Simulation summary

Task: estimate the DFT (r2SCAN) result for the Hf-Ag-Ga compound HfAgGa₂ (space group P4/mmm) (-1.5% biaxial strain in the (001) plane).
Answer: lattice constant a 4.113 Å, lattice constant c 3.974 Å, density 10.52 g/cm³, mean distance to the nearest neighbour 2.860 Å, shortest distance from Hf to its first shell of neighbours 2.860 Å and longest distance from Hf to its first shell of neighbours 2.908 Å